{"compound": "wurtzite AlN", "space_group": "P63mc, no. 186", "system": "Ge_{Al}–Hf_{Al} complex, +1 charge state, S = 1/2, symmetry close to C1", "method": "r2SCAN on HSE06 geometries", "remark": "this charge is never the stable one", "sum of Al atomic spin populations [electrons]": 0.14, "sum of Ge atomic spin populations [electrons]": 0.23, "sum of Hf atomic spin populations [electrons]": 0.18, "sum of N atomic spin populations [electrons]": 0.45}
{"compound": "(2×2)-O/Ru(0001) (0.25 ML, hcp hollow)", "system": "surface Ru atom (bonded to 9 Ru, and to Cl of the adsorbate; 1.2 Å below the adsorbate-free surface's top heavy atom) beside intact adsorbed GaCl3, coverage 0.99 × 10¹⁴ cm⁻²", "method": "RPBE ΔSCF on r2SCAN+rVV10 geometries", "remark": "its lab check passed, but had no case like this; at best metastable, as a reacted form is lower", "Ru 3d5/2 core-level binding energy relative to EF (calibrated against one experimental peak) [eV]": 279.69, "Ru 3d5/2 BE shift from the substrate signal [eV]": -0.31}
{"compound": "free-standing (010) slab of polar orthorhombic (Pca21) ZrO2 with 6 cation layers", "system": "bulk P along [001], H2O surface density of 4 per 27 Å² on each of the two faces", "method": "HSE06 on r2SCAN+rVV10 geometries", "remark": "not checked against measurements; some molecules are loosely bound and turn easily; sensitive to the arrangement of H; the k-mesh can miss a band edge", "bulk-referenced electron affinity (average of the two surfaces) [eV]": 3.17}
{"compound": "tungstenite (WS2)", "space_group": "P63/mmc, no. 194", "system": "V_{W}–H_{i} complex, 2H, expt. lattice constants, q = -1, Cs defect symmetry", "method": "r2SCAN meta-GGA", "remark": "the ground state's spin is unsure", "d(H–S) at the defect [Å]": 1.353, "total spin moment m_spin [μB]": 2}
{"compound": "C", "space_group": "Fd-3m", "system": "S on C's site next to interstitial H, charge -1, Cs symmetry, local vibrational mode: the 3rd highest of 3, a bend or wag of H across its bond to S", "method": "r2SCAN meta-GGA", "mode frequency (harmonic) [1/cm]": 1702}
{"compound": "Cl_i in a-In-Ga-Zn-O (In:Ga:Zn = 3:2:1)", "system": "averaged over sites", "method": "DD-PBE0 + transition-state theory with r2SCAN prefactors", "remark": "a learned potential made the glass; not checked against measurements; a lower hop is often missed; one hop doesn't show how mobile it is", "log₁₀(k/s⁻¹) for the lowest-barrier Cl hop to another site, q = -1, 100 °C": -5.1, "log₁₀(k/s⁻¹) for the lowest-barrier Cl hop to another site, q = -1, 250 °C": 0.0, "log₁₀(k/s⁻¹) for the lowest-barrier Cl hop to another site, q = -1, 400 °C": 2.8}
{"compound": "wurtzite ZnO", "space_group": "P63mc", "system": "Tc on Zn's site, net spin 3 μB at charge +2 and 4 μB at charge +1, in a metastable form at charge +2", "method": "HISS", "remark": "the carrier changes its orbital on the way; from an extrapolated curve; such barriers missed their lab check, and real ones can be far lower", "classical thermal barrier for hole capture from the 1D configuration-coordinate model, starting charge state +1 [eV]": 0.13}
{"compound": "Ta2C", "space_group": "P-3m1, no. 164", "system": "Os_{Ta} center", "method": "PBEsol on r2SCAN geometries", "remark": "not checked against measurements", "heat of solution of osmium (references: bulk Os and bulk Ta) [eV]": 1.69}
{"compound": "α-quartz SiO2", "space_group": "P3221, no. 154", "system": "B_{Si}–Zr_{Si} complex, 0 charge state, S = 1/2, symmetry close to C1", "method": "r2SCAN on HSE06 geometries", "sum of B atomic spin populations [electrons]": -0.01, "sum of O atomic spin populations [electrons]": 1.01, "sum of Si atomic spin populations [electrons]": 0.00, "sum of Zr atomic spin populations [electrons]": 0.00}
{"compound": "Si_2O≡Si dangling bond near the Si(001)/HfO2 interface", "system": "0.6 Å into the Si from interface 2, the lower (001) face of Si against HfO2, total charge -1, reaction: Si-H → bare Si + H in a nearby bond", "method": "HISS + transition-state theory with a kT/h prefactor", "remark": "one path at one site in one model; a carrier stays in the bands, so the reacting atoms have another charge; the same calculation in HSE06 missed its lab check", "log10(kf/s⁻¹) with zero-point energy correction at 125 °C": -23.3, "log10(kf/s⁻¹) with zero-point energy correction at 400 °C": -8.3, "log10(k_reverse [s⁻¹]) at 125 °C, incl. ZPE": 5.8, "log10(k_reverse [s⁻¹]) at 400 °C, incl. ZPE": 8.9}
{"compound": "amorphous Ga-Zn oxide (Ga:Zn = 5:1)", "system": "O atom (neighbours Ga at 1.91 Å (which has 5 O), Zn at 1.92 Å (5 O), Ga at 2.07 Å (5 O), Zn at 2.13 Å (5 O); 3.68 Å from the defect) at an O vacancy (charge 0; the missing O was bonded to 3 Ga; nearest metals Ga at 1.6 Å, Ga at 1.7 Å, Ga at 2.1 Å, Zn at 2.8 Å and Ga at 3.0 Å)", "method": "r2SCAN meta-GGA", "remark": "such values missed their lab check; a learned potential made the glass", "nuclear quadrupole coupling constant C_Q of ¹⁷O [MHz]": 2.72, "η (EFG)": 0.34}
{"compound": "gas-phase ion-pair formation e⁻ + MgCp(iPr) → Mg(iPr)⁺ + Cp⁻ + e⁻", "method": "ωB97M-V//ωB97X-D3(BJ)", "remark": "not checked against measurements", "minimum energy thermochemically required for the reaction at 0 K [eV]": 8.08}
{"compound": "reaction RhCp(CO)2* → Rh(CO)2* + (Cp)* on Rh(211) precovered with 7.9 NH per nm²", "system": "slab cell with a surface area of 1.78 nm²", "method": "harmonic transition-state theory on optB88-vdW//rev-vdW-DF2", "remark": "the same calculation in rev-vdW-DF2 missed its lab check on clean surfaces' barriers; may be too fast, as any rise to the separated fragments isn't counted", "log10 of the unblocked reaction probability per gas-surface encounter at 300 °C (no blocking by the layer)": 0.0}
{"compound": "diffusion of the interstitial H along the Σ5 (001) twist grain boundary in diamond-cubic Si", "system": "charge state -1", "method": "HSE06 hybrid DFT", "remark": "not checked against measurements; no finite-size charge correction; a filled level lies in the conduction band, so the defect's own charge may not be the cell's", "migration barrier along [-130] [eV]": 1.31, "migration barrier along the easiest direction, referenced to bulk [eV]": 0.33}
{"compound": "decomposition of surface-bound (CH3)2NNH2 to surface-bound CH3N(CH2)NH2 and H on Mo(110) with 2.7 coadsorbed CH2CHCH2 per nm²", "system": "slab cell with a surface area of 1.12 nm²", "method": "harmonic transition-state theory on optB88-vdW//rev-vdW-DF2", "remark": "the same calculation in rev-vdW-DF2 missed its lab check on clean surfaces' barriers; may be too fast, as any rise to the separated fragments isn't counted", "log10 of the rate constant of the forward reaction in s⁻¹ at 200 °C": 7.9, "log10 of the rate constant of the forward reaction in s⁻¹ at 300 °C": 8.6, "log10 of the rate constant of the forward reaction in s⁻¹ at 400 °C": 9.1}
{"compound": "(2×1)-reconstructed Si0.5Ge0.5(100) surface with each dimer atom terminated by one chlorine atom", "system": "etch step (*Si)GeCl3 + Cl2(g) → *SiCl + GeCl4(g) (Cl2 breaking the last Ge-Si back bond; once the site has reacted with 2 Cl2), at the Ge that starts bonded to Cl at 2.18, Cl at 2.18, Cl at 2.19, Cl at 2.77 and Si at 2.53 Å, whose 2.53 Å bond breaks, 1.22 nm² cell", "method": "r2SCAN+rVV10", "remark": "includes the strain of a crowded layer; may include the relief of strain in an etched pit; one random arrangement of the alloy", "change in zero-point energy from isolated reactants to isolated products [eV]": 0.03}
{"compound": "P on Si's site with added H near the interface of nitrided SiO2 on the polar faces of 4H-SiC", "system": "5.8 Å into the 4H-SiC from interface 1, the Si face, (0001), of 4H-SiC against nitrided SiO2", "method": "HISS", "remark": "one site in one model; the passivant doesn't stay bonded at the defect; the same calculation in HSE06 missed its lab check", "(+2/0) charge transition level above the VBM of 4H-SiC [eV]": 1.69}
{"compound": "cyclo[CH2CH2CH2CH2CH2CH2] adsorbed on Si/Ti-terminated C54-TiSi2(131) (axes a < b < c)", "method": "r2SCAN+rVV10//rev-vdW-DF2", "remark": "the same calculation in rev-vdW-DF2 missed its lab check", "adsorption energy, with more negative values meaning stronger binding [eV]": -0.87, "formation energy ΔEf with respect to gaseous CH4 and H2 [eV]": 3.47}
{"compound": "Ga DB (N_3 back-bonds) with added F, Si3N4 on polar Al0.25Ga0.75N, near-interface", "system": "in the Al0.25Ga0.75N layer, 0.6 Å from its metal-polar (0001) boundary with Si3N4 (interface 1)", "method": "TASK", "remark": "one site in one model; shallow levels aren't counted; a lower structure may be missing; the passivant also bonds to other atoms; the carrier is trapped on other atoms nearby", "thermodynamically stable charge state for EF at the Al0.25Ga0.75N valence band maximum [e]": 1, "stable charge state for the Fermi level at the Al0.25Ga0.75N conduction band minimum [e]": 0.00}
{"compound": "Ni2Al3", "space_group": "P-3m1", "system": "Ge migration by the vacancy mechanism, on Al's site, paired with a vacancy of Al, rich limits set by the pure elements or spontaneous vacancies, ignoring other compounds", "method": "r2SCAN meta-GGA", "remark": "this method missed its lab check; an upper bound; diffusion in real samples may be far faster", "activation energy of diffusion with equilibrium vacancies, Ni-rich [eV]": 2.85, "activation energy of diffusion with equilibrium vacancies, Al-rich [eV]": 3.91}
{"compound": "Co2Si", "space_group": "Pnma", "system": "randomly placed Co vacancies, 3.1 per 100 lattice sites, or 5% of the Co sites, begun with parallel moments, atoms at rest, averaged over directions", "method": "PBEsol + Kubo-Greenwood", "remark": "may be somewhat high, as the method gives the perfect crystal a resistivity too; unreliable and perhaps mostly an artifact, as the method gives even the perfect crystal a sizable resistivity; the host has few or slow carriers, so it may be off severalfold; functionals differ widely on it; any ferromagnetism of this host is weak, and may not be real", "ρ0↑ (↑ = spin parallel to the starting moments) [μΩ-cm]": 200, "spin-resolved residual resistivity for spin opposite to the starting magnetization [μΩ-cm]": 250}
{"compound": "monoclinic As2Se3", "space_group": "P21/c", "system": "Ir on As's site, on the 4e site with 3 Se neighbours at a mean 2.43 Å, in the growth that favours it most, with chemical potentials relative to the elements of -1.54 eV for Ir and -0.34 eV for As", "method": "r2SCAN+rVV10 with HSE06 band edges", "remark": "a lower state may be missing; an unsure finite-size correction; not checked against measurements", "formation energy in the +4 charge state with the Fermi level at the valence band maximum [eV]": 2.92}
{"compound": "TiSi", "space_group": "Pnma, no. 62", "system": "Zn_{Si} center", "method": "r2SCAN meta-GGA", "net Bader charge of zinc [e]": -0.95, "local magnetic moment on Zn [μB]": 0, "relaxation volume ΔV_rel [Å^3]": 2.7, "closest Zn-Si contact [Å]": 2.37, "closest Zn-Ti contact [Å]": 2.60}
{"compound": "a-InGaZnO4 (6.9 OH/nm²)", "system": "band of the Al-O stretch of OH bonded to Al and In (one mode per cell) at the reacting site before the step O-AlCl2* + H2O → O-AlCl(OH)* + HCl (earlier: AlCl3 monomer binds at O-H and loses Cl as HCl), 1.2 nm² per periodic cell", "method": "rev-vdW-DF2", "remark": "such values missed their lab check in r2SCAN+rVV10; one small patch, and a learned potential made the glass", "harmonic normal-mode frequency [1/cm]": 667}